O vacancy with added N near the amorphous SiO2/amorphous InGaZnO4 interface (model 2), 6.6 angstroms inside the InGaZnO4 (amorphous) from interface 1 / HSE06 (remark: one site in one model; a metastable level; includes a wider rearrangement of the stack; an unsure charge correction; this method missed its lab check) / Fermi level above the amorphous InGaZnO4 VBM at which charge states +3 and +2 have equal formation energy 1.58 eV